Computed values

Formula & Symmetry & System & Functional & Remark & Result \\
\hline
BaCu₂(TeO₃)₂Cl₂ & #4 & - & DFT-HSE06 & - & electronic contribution to the dielectric constant 3.74; refractive index 1.93; birefringence Δn 0.024; reflectance in the transparent region below the gap 0.101; optical polarizability 26.1 Å³ per formula unit \\
Mg6Bi2PN & Fm-3m & - & r2SCAN + spin-orbit coupling & The undoped crystal's own electrons and holes change the coefficient by 10 μV/K or more up to 10¹⁸ per cm³ at 600 K and up to 10¹⁹ at 900 K, and the second set's often at heavier doping and lower temperature too. Those values hang on the gap, and on giving electrons and holes the same relaxation time. r2SCAN usually makes a gap too narrow. HSE06 gives these bands a gap of 0.61 eV & ratio of electrical conductivity to relaxation time at 300 K without doping 1.9e-05 ×10¹⁸ per Ω m s; ratio of electrical conductivity to relaxation time at 600 K without doping 0.016 ×10¹⁸ per Ω m s; ratio of electrical conductivity to relaxation time at 900 K without doping 0.21 ×10¹⁸ per Ω m s \\
ordered Ba₀.₅Ca₀.₅As & #189 & electrons & HSE06 + spin-orbit coupling & - & maximum PF/τ at 300 K 25 ×10¹⁰ W/(m K² s); maximum PF/τ at 600 K 46 ×10¹⁰ W/(m K² s); maximum PF/τ at 900 K 60 ×10¹⁰ W/(m K² s) \\
MnAs₂O₄ & #135 & temperature: 300 K & r2SCAN+U & - & lattice component of thermal conductivity (κl) 4.0 W/(m·K); isotopically pure lattice thermal conductivity 4.0 W/(m·K); lattice thermal conductivity at a grain size of 100 nm 3.0 W/(m·K); lattice component of thermal diffusivity 1.8 mm²/s; volumetric heat capacity at constant volume 2.17 MJ/(m³ K); heat-capacity-weighted anharmonic linewidth-to-frequency ratio in percent 2.5 \\
Heusler ScPd₂Ga & - & - & DFT-r2SCAN & has imaginary modes & largest imaginary phonon frequency -27 cm^-1; ω_max 256 cm^-1 \\
ZnGeF₆ (zinc hexafluorogermanate) & #163 & temperature: 600 K & DFT-r2SCAN & - & intragrain lattice thermal conductivity along a for a grain size of 100 nm 2.0 W/(m·K); intragrain lattice thermal conductivity along b for a grain size of 100 nm 2.0 W/(m·K); intragranular κ_lat along the c axis (grain size 100 nm) 2.8 W/(m·K) \\
B82-Zr₂Al & #194 & - & DFT-r2SCAN & - & pressure coefficient of the highest-frequency mode 4.1 cm-1/GPa; Grueneisen coefficient of the highest-lying vibrational mode 1.45; lowest Grüneisen parameter among modes from 50 cm-1 upward 0.7; bulk modulus of elasticity 107 GPa \\
LiRhO₂ & #227 & electrons & HSE06 + spin-orbit coupling & - & Seebeck coefficient α for a doping density of 1e+18/cm³ at 600 K -742 uV/K; Seebeck coefficient α for a doping density of 1e+19/cm³ at 600 K -544 uV/K; Seebeck coefficient α for a doping density of 1e+20/cm³ at 600 K -347 uV/K; Seebeck coefficient α for a doping density of 1e+21/cm³ at 600 K -162 uV/K \\
CsAlO₂ (cesium aluminate) & #227 & - & DFT-r2SCAN & - & ΔE_hull 0.0 meV per atom; cohesive energy 5.26 eV per atom; crystallographic density Dx 4.75 g/cm^3 \\
BaGaAlO₄ & #5 & - & DFT-r2SCAN & signs depend on the cell's orientation & r63 Pockels coefficient 0.22 pm/V; r12 Pockels coefficient -0.15 pm/V \\
Ag₂CdSnSe₂S₂ & #42 & - & r2SCAN+rVV10 and r2SCAN & - & electron polaron coupling constant α 0.230; polaron binding energy for electrons 5.7 meV; electron polaron effective mass 0.080 mₑ; hole Fröhlich coupling constant 0.565; binding energy of the hole polaron 14 meV; mean polar LO phonon energy 25 meV \\
MoF₃ (molybdenum trifluoride) & #167 & temperature: 300 K & r2SCAN+U & - & cubic-to-harmonic force ratio in percent at classical thermal displacements 20; four-phonon percentage of the total scattering rate of heat-carrying phonons 11; 100 × κC/(κP + κC) 4 \\
ordered W₀.₅Mo₀.₅Se₂ & #187 & Se 3d5/2 core level & DFT-HSE06 & - & VBM-referenced binding energy (BE) 53.42 eV \\
Ga₂(SeO₃)₃ (gallium selenite) & #176 & - & DFT-r2SCAN & - & root-mean-square displacement of gallium along the c axis at 298 K 0.067 Å; rms vibrational amplitude of gallium in a direction perpendicular to c at 298 K 0.105 Å; root-mean-square displacement of selenium along the c axis at 298 K 0.083 Å; rms vibrational amplitude of selenium in a direction perpendicular to c at 298 K 0.101 Å; root-mean-square displacement of oxygen along the c axis at 298 K 0.092 Å; rms vibrational amplitude of oxygen in a direction perpendicular to c at 298 K 0.116 Å \\
Ca₂MgSb₂ & #36 & temperature: 600 K & r2SCAN+rVV10 & - & lattice component of thermal conductivity (κl) 0.89 W/(m·K); isotopically pure lattice thermal conductivity 0.89 W/(m·K); lattice thermal conductivity at a grain size of 100 nm 0.74 W/(m·K); lattice component of thermal diffusivity 0.64 mm²/s; volumetric heat capacity at constant volume 1.38 MJ/(m³ K); heat-capacity-weighted anharmonic linewidth-to-frequency ratio in percent 6.0 \\
Mg2Al2Te2Se3 & P-3m1 & at 300 K & r2SCAN+rVV10 & - & Λ_median of heat-carrying phonons 25 nm; median vg of heat-carrying phonons 2.0 km/s; median phonon lifetime (heat-carrying modes) 12 ps \\
Ca₂Mo₃O₈ & #186 & - & r2SCAN+U & - & 1D u_rms(Ca) at 298 K 0.089 Å; 1D u_rms(Mo) at 298 K 0.074 Å; 1D u_rms(O) at 298 K 0.091 Å \\
YZnSn & #194 & holes & HSE06 + spin-orbit coupling & - & Seebeck coefficient α for a doping density of 1e+18/cm³ at 900 K -26 uV/K; Seebeck coefficient α for a doping density of 1e+19/cm³ at 900 K -26 uV/K; Seebeck coefficient α for a doping density of 1e+20/cm³ at 900 K -25 uV/K; Seebeck coefficient α for a doping density of 1e+21/cm³ at 900 K -9 uV/K \\
BaSrMgTeO₆ & #216 & - & DFT-r2SCAN & - & fixed-lattice dE_VBM/dT at 300 K 0.32 meV/K; VBM ZPR (fixed lattice) 254 meV; VB edge energy shift ΔEv at 300 K excluding lattice expansion 301 meV \\
Ta₃SBr₇ & #8 & holes & HSE06 + spin-orbit coupling & The holes are so heavy that they may hop rather than move in bands, which the calculation assumes & Seebeck coefficient α for a doping density of 1e+18/cm³ at 600 K 781 uV/K; Seebeck coefficient α for a doping density of 1e+19/cm³ at 600 K 583 uV/K; Seebeck coefficient α for a doping density of 1e+20/cm³ at 600 K 384 uV/K; Seebeck coefficient α for a doping density of 1e+21/cm³ at 600 K 180 uV/K \\
SiSe2 & P21/c & at 600 K & r2SCAN+rVV10 & - & median speed of the phonons responsible for heat conduction along the easiest heat-flow direction 1.4 km/s; κ-weighted median phonon lifetime for transport along the most conductive direction 6.1 ps \\
FeIn₂PuO₈ & #65 & - & r2SCAN+U & - & 1D u_rms(Fe) at 298 K 0.095 Å; 1D u_rms(In) at 298 K 0.068 Å; 1D u_rms(Pu) at 298 K 0.056 Å; 1D u_rms(O) at 298 K 0.089 Å \\
CsICl₂ (cesium dichloroiodide) & #166 & - & r2SCAN and r2SCAN+rVV10 & - & εs 7.0 \\
HfSnO₃ & #148 & temperature: 300 K & r2SCAN+rVV10 & - & lattice component of thermal conductivity (κl) 13 W/(m·K); isotopically pure lattice thermal conductivity 13 W/(m·K); lattice thermal conductivity at a grain size of 100 nm 5.0 W/(m·K); lattice component of thermal diffusivity 6.8 mm²/s; volumetric heat capacity at constant volume 1.96 MJ/(m³ K); heat-capacity-weighted anharmonic linewidth-to-frequency ratio in percent 1.8 \\
AuAlSe₂ & #72 & temperature: 300 K & r2SCAN+rVV10 & - & frequency at 50% cumulative lattice thermal conductivity for 100 nm grains 58 cm^-1; frequency at 90% cumulative lattice thermal conductivity for 100 nm grains 291 cm^-1 \\
TiMnRhSi & #216 & temperature: 300 K & DFT-r2SCAN & - & Λ_median of heat-carrying phonons 34 nm; median vg of heat-carrying phonons 3.2 km/s; median phonon lifetime (heat-carrying modes) 13 ps \\
TaO2 & I41/a & - & r2SCAN + spin-orbit coupling & The undoped crystal's own electrons and holes change the coefficient by 10 μV/K or more up to 10¹⁸ per cm³ at 300 K, up to 10²⁰ at 600 K and up to 10²⁰ at 900 K, and the second set's often at heavier doping and lower temperature too. Those values, of which some even have their sign reversed, hang on the gap, and on giving electrons and holes the same relaxation time. r2SCAN usually makes a gap too narrow. HSE06 gives these bands a gap of 1.07 eV & intrinsic σ/τ along the a axis at 300 K 0.0028 ×10¹⁸ per Ω m s; intrinsic σ/τ along the a axis at 600 K 0.32 ×10¹⁸ per Ω m s; intrinsic σ/τ along the a axis at 900 K 2.0 ×10¹⁸ per Ω m s; intrinsic c-axis conductivity normalised by the relaxation time τ at 300 K 0.0022 ×10¹⁸ per Ω m s; intrinsic c-axis conductivity normalised by the relaxation time τ at 600 K 0.24 ×10¹⁸ per Ω m s; intrinsic c-axis conductivity normalised by the relaxation time τ at 900 K 1.5 ×10¹⁸ per Ω m s \\
AgCuGa₂O₄ & #187 & - & r2SCAN + spin-orbit coupling & The undoped crystal's own electrons and holes change the coefficient by 10 μV/K or more up to 10¹⁹ per cm³ at 600 K and up to 10²⁰ at 900 K, and the second set's often at heavier doping and lower temperature too. Those values, of which some even have their sign reversed, hang on the gap, and on giving electrons and holes the same relaxation time. r2SCAN usually makes a gap too narrow. HSE06 gives these bands a gap of 1.64 eV & 600 K thermoelectric power (TEP) without doping -313 uV/K; 900 K thermoelectric power (TEP) without doping -196 uV/K \\
Ag2In2GeO6 & C2/m & - & DFT-r2SCAN & - & average on-site force constant of Ag 120 N/m; average on-site force constant of In 278 N/m; average on-site force constant of Ge 379 N/m; average on-site force constant of O 211 N/m \\
Y₅NiPb₃ & #193 & - & DFT-r2SCAN & has imaginary modes; without LO-TO splitting & maximum zone-center phonon frequency (no LO-TO splitting) 189 cm^-1 \\
Bi₂FeAlO₆ & #146 & temperature: 300 K & r2SCAN+U & - & frequency at 50% cumulative lattice thermal conductivity for 100 nm grains 56 cm^-1; frequency at 90% cumulative lattice thermal conductivity for 100 nm grains 240 cm^-1 \\
Se₂S & #4 & holes & HSE06 + spin-orbit coupling & - & Seebeck coefficient α for a doping density of 1e+18/cm³ at 300 K 494 uV/K; Seebeck coefficient α for a doping density of 1e+19/cm³ at 300 K 299 uV/K; Seebeck coefficient α for a doping density of 1e+20/cm³ at 300 K 128 uV/K; Seebeck coefficient α for a doping density of 1e+21/cm³ at 300 K 53 uV/K \\